DFT results

SrCuAs (P63/mmc, hexagonal) by r2SCAN (remark: without LO-TO splitting) -> highest-frequency Γ mode without LO–TO splitting 199 cm-1